crystal	symmetry	case	theory	volume [A^3/atom]
Rb₂Ga₂PbSn intermetallic	P4mm	-	PBEsol	32
thallium ytterbium selenide TlYbSe₂	P6₃/mmc	-	ωB97X	29
MoW₆ intermetallic	C2/m	external pressure of 6 GPa	EAM (force field)	16
FeSb₂O₆	P312	-	MACE-MPA-0 (machine-learned potential)	12